DFT results

- Ga4PSb3 (R3m), Si substituting for Sb (site 2 of 3), 1 in 12: r2SCAN meta-GGA substitution energy 0.66 eV
- VTe2 (R3m), sheet, 1 layer: HSE06+D3(BJ) (remark: doubtful: this k-mesh is coarse for a metal) ionisation energy 5.32 eV